First-principles data

rev-vdW-DF2 run on WTa2Ge6(001) (C222, #21), 13.4 Å film finished: E_vac − E_F = 4.38 eV
HSE run on Sn3IrLa(100) (I4mm, #107), 11.9 Å film (remark: doubtful) finished: E_vac − E_F = 4.02 eV
r²SCAN run on CuAu(110) (I4_1/amd, #141), 12.0 Å film finished: E_vac − E_F = 4.70 eV
HSE run on nickel selenide(110) (P4_2/mnm, #136), 9.1 Å film finished: E_vac − E_F = 4.89 eV
SOGGA run on Sn2Si7C(11-20) (R3m, #160), 7.7 Å film finished: E_vac − E_F = 4.48 eV
HSE run on AuAg4, (10-11) film, about 10 Å thick ({733} on the underlying cubic axes), with In for the outermost Ag finished: E_vac − E_F = 4.23 eV
r2SCAN+rVV10 run on CoIr2Mo(100) (I4/mmm, #139), 3.8 Å film finished: E_vac − E_F = 5.17 eV
HSE run on CrNb4N5(100) (I4/m, #87), 3.4 Å film (remark: doubtful) finished: E_vac − E_F = 2.79 eV
GGA-PBEsol run on CuV3(010) (Cmmm, #65), 5.8 Å film finished: E_vac − E_F = 4.55 eV
MS-PBEl run on LaYS2 (R-3m), (11-20) surface, 3.9 Å film finished: E_vac − E_F = 2.21 eV
optB88-vdW run on TiScGe4, (010) surface slab, about 9 Å thick (on the ordered crystal's own axes) finished: E_vac − E_F = 4.15 eV
GGA-PBEsol run on Sc4CS3(100) (I4/mmm, #139), 7.6 Å film finished: E_vac − E_F = 3.03 eV